Simulation summary

rhombohedral Hf3TiS8 (No. 166); r²SCAN; hole effective mass m_h* harmonically averaged over directions 0.385 m₀
Cs3KPb4O6 (R3); PBEsol; hole effective mass m_h* harmonically averaged over directions 0.352 m₀; G_H 8.97 GPa; VRH Young's modulus 23.27 GPa; maximum zone-centre vibrational frequency of the computational cell 576.5 cm^-1; energy of mixing ΔE_mix (reference states: K2Pb2O3 and Cs2Pb2O3, both in space group I213) 8.793 meV/atom; Hill-averaged Poisson ratio 0.297
monoclinic BaSr3Ca2O6 (No. 12); r²SCAN (remark: doubtful); hole effective mass m_h* harmonically averaged over directions 0.859 m₀
PbFCl-type LaSeF (P4/nmm); PBEsol; hole effective mass m_h* harmonically averaged over directions 0.455 m₀; G_H 42.51 GPa; VRH Young's modulus 110.4 GPa; C11 145.9 GPa; C12 65.39 GPa
rhombohedral ZnSe2C2O6F6 (No. 148); LDA; hole effective mass m_h* harmonically averaged over directions 2.603 m₀
trigonal Mg3Cd2ZnS6 (No. 156); r²SCAN; hole effective mass m_h* harmonically averaged over directions 0.654 m₀
tetragonal Mg4AsSe2Cl (No. 139); r²SCAN; hole effective mass m_h* harmonically averaged over directions 0.572 m₀; maximum zone-centre vibrational frequency of the computational cell 282.6 cm^-1
monoclinic Na2InAlSe2S2 (No. 5); r²SCAN; hole effective mass m_h* harmonically averaged over directions 0.713 m₀; maximum zone-centre vibrational frequency of the computational cell 444.7 cm^-1; energy of mixing ΔE_mix (reference states: Na2InAlSe4 and Na2InAlS4, both in space group I-4) 2.380 meV/atom
orthorhombic Ga3AlP2Sb2 (No. 38); TASK; hole effective mass m_h* harmonically averaged over directions 0.187 m₀
trigonal CsLiCdS2 (No. 156); PBEsol+D3(BJ); hole effective mass m_h* harmonically averaged over directions 0.649 m₀
monoclinic Pb2BiSbSe5 (No. 8); r²SCAN; hole effective mass m_h* harmonically averaged over directions 0.242 m₀
Na2LiAg2AuC6 (C2); vdW-DF2; hole effective mass m_h* harmonically averaged over directions 1.590 m₀; maximum zone-centre vibrational frequency of the computational cell 1963 cm^-1; energy of mixing ΔE_mix (reference states: Na2LiAg3C6 and Na2LiAu3C6, both in space group R32) -1.720 meV/atom
tetragonal ZnAl2SnAs4 (No. 121); vdW-DF3-opt1; hole effective mass m_h* harmonically averaged over directions 0.131 m₀
tetragonal AgGa3P2Se2 (No. 115); r²SCAN; hole effective mass m_h* harmonically averaged over directions 0.306 m₀
rhombohedral SrSnF6 (No. 148); SG4 (remark: doubtful); hole effective mass m_h* harmonically averaged over directions 6.695 m₀
trigonal Ba3Se2Te (No. 164); TM; hole effective mass m_h* harmonically averaged over directions 0.552 m₀
orthorhombic Al5P4As (No. 44); LDA; hole effective mass m_h* harmonically averaged over directions 0.436 m₀
rhombohedral Ti2Ru3P2 (No. 160); PBEsol; hole effective mass m_h* harmonically averaged over directions 0.363 m₀; G_H 85.80 GPa; VRH Young's modulus 229.1 GPa; C11 363.3 GPa; C12 166.6 GPa
BeZnS2 (P-4m2); TASK; hole effective mass m_h* harmonically averaged over directions 0.488 m₀
trigonal LiRhS2 (No. 164); PBEsol; hole effective mass m_h* harmonically averaged over directions 1.146 m₀; G_H 41.07 GPa; VRH Young's modulus 104.3 GPa; C11 176.4 GPa; C12 62.66 GPa
rhombohedral KNa2Au3SbP (No. 160); r²SCAN; hole effective mass m_h* harmonically averaged over directions 0.208 m₀
monoclinic K2SnPbF6 (No. 6); PBEsol (remark: doubtful); hole effective mass m_h* harmonically averaged over directions 1.970 m₀
Cd3HgSeS2Te (Cm); r²SCAN (remark: doubtful); hole effective mass m_h* harmonically averaged over directions 0.217 m₀
rhombohedral Rb2K2BeAsP (No. 160); PBEsol; hole effective mass m_h* harmonically averaged over directions 1.674 m₀; G_H 6.79 GPa; VRH Young's modulus 17.98 GPa; maximum zone-centre vibrational frequency of the computational cell 821.8 cm^-1; energy of mixing ΔE_mix (reference states: Rb2K2BeAs2 and Rb2K2BeP2, both in space group R-3m) 0.464 meV/atom; Hill-averaged Poisson ratio 0.325